First-principles data

With GGA-PBEsol, we obtain for vanadium on the Cr site in A15 RhCr3 (substituted fraction x = 1/24) an a of 4.580 angstrom, a mean distance between the dopant and its 14 nearest neighbours of 2.675 angstrom and a ΔV/V (per-atom volumes) of 0.441 %.

With r²SCAN, we obtain for the point defect Sn(Hf) in NbZrHfN3 in P-6m2 (substituted fraction x = 1/8) an a of 3.102 angstrom, a c lattice constant of 16.60 angstrom, a mean distance between the dopant and its 6 nearest neighbours of 2.389 angstrom and a ΔV/V (per-atom volumes) of 1.014 %.

With r²SCAN, we obtain for the point defect N(Si) in cubic BaSi2 (doped with 6.25% nitrogen) an a of 6.667 angstrom, a mean distance between the dopant and its 3 nearest neighbours of 1.978 angstrom and a ΔV/V (per-atom volumes) of -3.220 %.

With r²SCAN, we obtain for I substituting for S in InS in Pnnm (1 in 16) an a of 4.586 angstrom, a unit cell dimension b of 10.93 angstrom, a c lattice constant of 4.001 angstrom, a mean distance between the dopant and its 3 nearest neighbours of 3.052 angstrom and a ΔV/V (per-atom volumes) of 0.986 %.